Calculated properties

## Ga-doped InAs (F-43m, 2.8×10²⁰ cm⁻³, 1.56% of In sites substituted), without spin-orbit coupling, r2SCAN+rVV10 cell size and shape kept as before doping, periodically spaced neutral dopants
LAK on r2SCAN geometries results
remark: not checked against measurements
number of delocalized host-band carriers per dopant atom: 0.00

## Sb_Mo defect 4.6 Å below the Mo(100) surface
rev-vdW-DF2 results
remark: this method missed its lab check on pure metals
formation energy of substitutional Sb at the Mo site relative to SbH₃(g) − 3/2 H₂(g) and Mo(s): -0.28 eV

## CH₃C(CH₂)OH adsorbed on the Al/Ru-terminated RuAl(110) surface
rev-vdW-DF2 results
ZPE change on adsorption: -0.03 eV
Bader charge on the adsorbate (net): -0.56 e
work function change upon adsorption at one adsorbate per 1.01 nm²: -0.62 eV
highest harmonic vibrational frequency of the adsorbate: 3428 1/cm

## β-Si3N4(0001) with 6.0 NH2 and 6.0 NH per nm², etch step (*N)2(*NH)Hf(NH2) + HCl(g) → (*N)2(*NH)HfCl + NH3(g) (HCl replacing NH2; Hf in place of the reacting Si atom; the site also has a dative bond to *NH), 1.50 nm² cell
r2SCAN+rVV10 results
remark: this method missed its lab check on barriers; a barrierless path may exist; a higher saddle may lie on the way; the saddle covers only a later part of the step; the saddle may be that of another motion
barrier height above the first point on the reaction path: 0.37 eV
E(TS) − E(separated reactants): -1.61 eV
effective activation energy Ea,eff (largest rise from any state to any subsequent state, desorption included): 0.53 eV

## reaction Ir(hfac)(CO)2* → Ir(hfac)(CO)* + CO* on Ir(111) precovered with 4.3 C2H5 per nm², 1.61 nm² cell, hfac: hexafluoroacetylacetonate
r2SCAN+rVV10//rev-vdW-DF2 results
remark: the same calculation in rev-vdW-DF2 missed its lab check on clean surfaces' barriers
energy barrier for the surface reaction from the adsorbed initial state: 0.29 eV
coverage-induced shift of the transition-state energy from its clean-surface value, both relative to the gas phase: 1.17 eV

## Ta₄N₅ [I4/m], point defect Hᵢ, another low-energy configuration, H with 1 neighboring N, 1.22 Å from the closest N site of the perfect crystal
RPBE on rescaled r2SCAN geometries results
remark: not checked against measurements
relative energy E_rel with respect to the site most favoured by r2SCAN (H with 1 neighbouring N, no zero-point correction): -0.06 eV

## hydroxylated monoclinic-phase HfO₂ (1̄11), OH site density 2.3 per nm² terminal plus 2.3 per nm² bridging, reaction O-H* + InMe3 → O-InMe2* + CH4 (first ligand exchange), 1.31 nm² slab cell
transition-state theory on rev-vdW-DF2//r2SCAN+rVV10 results
remark: r2SCAN+rVV10 missed its lab check on barriers
log10 of the rate in s⁻¹ per unoccupied site for gas-phase reactant at 1 Torr crossing the barrier at 100 °C: 3.3
log10 of the rate in s⁻¹ per unoccupied site for gas-phase reactant at 1 Torr crossing the barrier at 200 °C: 2.3
log10 of the rate in s⁻¹ per unoccupied site for gas-phase reactant at 1 Torr crossing the barrier at 300 °C: 1.7
log10 of the rate in s⁻¹ per unoccupied site for gas-phase reactant at 1 Torr crossing the barrier at 400 °C: 1.3
log10 k (s⁻¹) for barrier crossing from the adsorbed state, 100 °C: 5.6
log10 k (s⁻¹) for barrier crossing from the adsorbed state, 200 °C: 7.2

## bare Pd(111), ordered monolayer of the carboxylic acid C19H38O2 (R-COOH → RCOO* + ½ H2, R = octadecyl), 3.81 molecules per nm², 1 per cell
rev-vdW-DF2 results
remark: this kind of calculation missed its lab check; r2SCAN+rVV10's magnetism here may be an artefact; such changes were mostly too negative
work function shift ΔΦ on coating: -1.09 eV

## wz-GaN:Ca,Nb with 25% Ca and 12.5% Nb as percentages of all cation sites, zero external stress, random alloy modelled by one Ga₃₀Ca₁₂Nb₆N₄₈ SQS
LDA results
remark: the same calculation in HSE06 missed its lab check
calculated VBM–CBM gap (counting any defect levels): 1.25 eV

## thermal ALD of Ni2Si on Ni-terminated δ-Ni2Si(100) (axes b < a < c) from Ni(Me-amd)2, then SiH3Cl, doses: 10 Pa for 2 s then 100 Pa for 10 s, with 5 s purges, Me-amd: N,N'-dimethylacetamidinate
a mean-field microkinetic model on r2SCAN+rVV10//rev-vdW-DF2 (worse than guessing on published processes) results
remark: this model missed its lab check; growth from the precursor alone may be false; the precursor already loosens a ligand as it lands; the model has no sink for the precursor's carbon, so any that stays limits growth; saturation is unsure, as dense layers rebuild the surface; unlimited, CVD-like growth from an endless supply of gas, off the film's composition; not yet steady
net per-cycle Ni growth at 100 °C: 48 atoms/nm²
net per-cycle Si growth at 100 °C: 0.38 atoms/nm²

## SiH₂N(CH₃)₂–H bond-breaking step SiH₃N(CH₃)₂* → SiH₂N(CH₃)₂* + H* on Si-terminated t-MoSi₂(112) with 2.4 (CH₃)₃CN nm⁻² preadsorbed, simulation cell of 1.65 nm² in the surface plane
optB88-vdW//rev-vdW-DF2 results
remark: the same calculation in rev-vdW-DF2 missed its lab check on clean surfaces' barriers
energy barrier for the surface reaction from the adsorbed initial state: 1.23 eV
transition-state energy referenced to the vapor-phase reactant: 0.71 eV

## Ta₄N₃ [I4/mmm], point defect Liᵢ, vacancy-ordered rock-salt structure
optB86b-vdW on r2SCAN geometries results
remark: not checked against measurements
Li defect formation energy (reference: elemental bulk Li): 3.70 eV

## Si2Cl6 adsorbed on Si-terminated Mo3Si(110) precovered with 8.9 Si per nm², 1.35 nm² cell
r2SCAN+rVV10//rev-vdW-DF2 results
remark: the same calculation in rev-vdW-DF2 missed its lab check on clean surfaces
adsorption energy (negative values indicate binding): -0.61 eV

## amorphous phase of In-Ga-Zn-O with 5:1:3 cation stoichiometry, In atom (neighbours O at 2.12, 2.18, 2.21, 2.25 and 2.26 Å; H at 1.95 Å; nearest metal In at 3.10 Å; 1.95 Å from the defect) at an O vacancy holding one H (charge +1; as H on metal; the missing O was bonded to 4 In; nearest metals In at 2.0 Å, In at 2.0 Å, In at 2.3 Å, In at 3.6 Å and In at 3.6 Å)
r²SCAN results
remark: not checked against measurements; a learned potential made the glass; without the cell's charged background, about 0.2 eV higher per unit of positive charge; with the core hole its sign may differ
initial-state In 1s core-level binding energy shift relative to the In average in the defect-free film: 0.39 eV
In 1s binding energy shift without final-state effects, relative to the same atom in the absence of the defect: 0.47 eV

## InGaZnO₄ in the amorphous state, Ga atom (neighbours O at 1.88, 1.88, 1.92 and 2.03 Å; H at 1.69 Å; nearest metal Ga at 3.01 Å; 1.69 Å from the defect) at an O vacancy holding one H (charge -1; as H on metal; the missing O was bonded to 1 In, 1 Ga and 1 Zn; nearest metals Ga at 1.7 Å, Zn at 1.7 Å, In at 2.4 Å, Ga at 2.6 Å and In at 2.9 Å)
HSE06 ΔSCF on r2SCAN geometries results
remark: not checked against measurements; a learned potential made the glass; it may ionize in a larger cell; metals trap two of the electrons, and in HSE06 such forms are almost never as stable as charge +1; without the cell's charged background, about 0.2 eV higher per unit of positive charge
Ga 2p core-level binding energy shift relative to the Ga average in the defect-free film: -0.39 eV

## adsorbed H monomer on ML 1T-PtSe₂
r2SCAN+rVV10 results
remark: not checked against measurements
adsorption energy relative to the free atom (negative = bound): -1.347 eV

## amorphous phase of In-Ga-Zn-O with 10:1:1 cation stoichiometry, In atom (bonded to 5 O at 2.09 to 2.18 Å), melt-quench model no. 5, without defects
r²SCAN results
remark: such values missed their lab check, which had only other elements; a learned potential made the glass
¹¹⁵In quadrupole coupling C_Q (eQV_zz/h): 160 MHz
quadrupole asymmetry parameter η: 0.37

## hydroxylated anatase TiO₂(001) surface with a terminal OH density of 4.7 nm⁻², reaction O-H* + O-Ti(NMe2)3* → (O)2Ti(NMe2)2* + HNMe2 (later ligand exchange; following O-H* + Ti(NMe2)4 → O-Ti(NMe2)3* + HNMe2; the grafted Ti is bonded to one O of the surface), 1.28 nm² slab cell
HSE06-D3(BJ)//r2SCAN+rVV10 results
remark: r2SCAN+rVV10 missed its lab check on barriers; may be largely strain; the forward barrier counts from a state in which a bond has already changed; the starting surface has a lower form
activation energy of the reverse step, largest rise from a minimum to a saddle: 0.29 eV

## α-quartz silica [P3₂21], N(O)-Al(Si) associate, global-minimum configuration found for each charge state
DD-r2SCAN results
remark: not checked against measurements
defect relaxation volume for q = 0: 14.9 Å³

## stibnite antimony trisulfide [Pnma], point defect Bi(S), 4c Wyckoff site, 3 Sb neighbors, mean distance 2.75 Å
r2SCAN+rVV10 with HSE06 band edges results
remark: a lower state may be missing; such peaks were too low in GaN; this method missed its lab check on levels
luminescence band maximum for radiative capture of a hole by the defect with charge -1: 0.62 eV

## bare Ta(110) slab, C atom (bonded to O and Mo, and to 3 Ta of the surface; one of 4 alike) of intact adsorbed Mo(CO)6, coverage = 0.81/nm2
PBEsol ΔSCF on r2SCAN+rVV10 geometries results
remark: its lab check passed, but had no case like this
C 1s binding energy (referenced to the Fermi level, calibrated to one measured line): 284.51 eV

## a Si vacancy near the interface of Si3N4 on Si(001), 3.8 Å into the Si from interface 1, at a site bonded to 4 Si
TASK results
remark: one site in one model; the defect moves or rebonds away from this site; includes a wider rearrangement of the stack; its rebonding leaves an atom further out short of a bond; not converged with the cell's size; the same calculation in HSE06 missed its lab check
defect level (-1/-2) above EV of silicon: 0.70 eV

## bare GaAs(110), surface Ga atom (bonded to 2 As, and to O of the adsorbate; 0.6 Å below the adsorbate-free surface's top heavy atom) beside adsorbed atomic O, coverage 0.74 per nm²
HSE06 ΔSCF on r2SCAN+rVV10 geometries results
remark: its lab check passed, but had no case like this; a bond of the surface opens
gallium 2p3/2 core-electron binding energy shift (ΔCEBE) from the same level in the substrate: 0.33 eV

## Mg₃CdTe₄ [P4̄3m], point defect Si(Mg), ordered alloy
r2SCAN+rVV10 with HSE06 band edges results
remark: spin-orbit coupling matters here, and is left out; a charge may not be stable; the host's gap may be too narrow
acceptor ionization energy (0/-): 2.72 eV
(0/-) thermodynamic transition level below the conduction band edge: 0.03 eV

## vacancy-compensated Y-doped Pca2₁ HfO₂, Y on 6.25% of cation sites and vacancies on 1.56% of O sites, +3% biaxial strain relative to the polar phase's (111) plane, lowest-energy orientation for this phase, one Hf₃₀Y₂O₆₃ SQS cell
r2SCAN+rVV10 results
cell volume normalised by the number of cation sites: 34.61 Å³
mean biaxial stress (tension positive): 8.4 GPa

## partially F-terminated AlN(0001) (three F to every four top Al atoms), surface Al atom (bonded to F and 3 N; 1.7 Å below the adsorbate-free surface's top heavy atom; one of 3 alike) beside intact adsorbed SiMe3Cl, coverage = 1.00/nm2
PBEsol ΔSCF on r2SCAN+rVV10 geometries results
remark: its lab check passed, but had no case like this; the slab has an unscreened polarization field; the slab's own field lowers the top's lines by roughly 0.55 eV against the substrate's; its calibration, in a metal, may not carry over; at best metastable, as a reacted form is lower; a bond of the surface opens
binding energy Eb of the aluminum 2p3/2 level with respect to the vacuum level of the surface without adsorbates (calibrated to one measured line): 79.56 eV

## cyclo[C(CH3)(SiH3)CHCHCHCH] adsorbed on Si-terminated ZrSi2(021) (axes c < a < b)
r2SCAN+rVV10//rev-vdW-DF2 results
remark: the same calculation in rev-vdW-DF2 missed its lab check on binding energies
adsorption free energy in the harmonic approximation at 200 °C and 10 Pa: 0.01 eV
adsorption free energy in the harmonic approximation at 300 °C and 10 Pa: 0.32 eV
adsorption free energy in the harmonic approximation at 400 °C and 10 Pa: 0.64 eV

## surface obtained from bare a-Al₂O₃ by exchanging 5.4 O per nm² for 2 Br apiece, lateral cell area of 1.11 nm²
r2SCAN+rVV10 results
remark: a rebuilt layer, which a real surface needn't reach; one patch of a glass that a learned potential made; the slab may be too thin
mean net atomic charge (Bader) of added Br with 1 Al neighbors: -0.79 e
average Br-Al distance for added Br with 1 bonded Al neighbors: 2.251 angstrom

## H_i near the HfO₂/InP(001) interface with In termination, 4.5 Å into the InP from interface 2, the lower cation-terminated (001) face of InP against HfO2, bonded to 1 H at charge +1, bonded to 1 In at charge -1, Fermi level at the VBM of InP, against H2 molecules
HISS results
remark: one site in one model; its depth differs with its charge; not checked against measurements
defect formation energy in charge state -1: 2.77 eV

## the reaction 2 Al(CH3)3(g) + 1/2 [NiCl2]2(g) → Ni(s) + 2 Al(CH3)2Cl(g) + 2 CH3(g)
rev-vdW-DF2 results
remark: this method missed its lab check, putting depositions too far uphill
electronic energy of reaction: 0.30 eV
free energy change of the reaction at 200 °C, 1 bar of each gas: -0.72 eV
free energy change of the reaction at 300 °C, 1 bar of each gas: -0.90 eV
free energy change of the reaction at 400 °C, 1 bar of each gas: -1.08 eV

## tungsten disulfide, primary S recoil, 2H polytype, bonded to 3 W, 150-atom supercell at 0 K, r2SCAN+rVV10 lattice, recoil along [0.7 0.3 -1 0.48], 31° off a bond direction, passing 0.8 Å from the S atom 4.4 Å ahead
r2SCAN molecular dynamics results
remark: not checked against measurements
total formation energy of the relaxed defects left by a recoil of 56.3 eV: 6.50 eV
total formation energy of the relaxed defects left by a recoil of 61.6 eV: 7.16 eV

## SiHCl₃ on Si-terminated PtSi(011) (cell axes b < a < c) pre-covered with 17.7 Pt/nm², simulation cell of 1.58 nm² in the surface plane
rev-vdW-DF2 results
remark: an adsorbed state may be short-lived; it may split as it lands
Bader charge on the adsorbate (net): 0.07 e
change in surface work function after adsorption: -0.29 eV
highest harmonic vibrational frequency of the adsorbate: 1917 1/cm